crystal  space group  method  result
Ac2N2Se  #15  r²SCAN  field gradient Vzz (Se) -3.61 ×10²¹ V/m²; field gradient's asymmetry (Se) 0.37
Hf5PdSn3  #193  r²SCAN  field gradient Vzz (Pd) -4.59 ×10²¹ V/m²; field gradient's asymmetry (Pd) 0.00; quadrupole coupling size (Pd) 73.2 MHz; highest NQR line (Pd) 22.0 MHz; field gradient Vzz (Sn) 6.60 ×10²¹ V/m²; field gradient's asymmetry (Sn) 0.25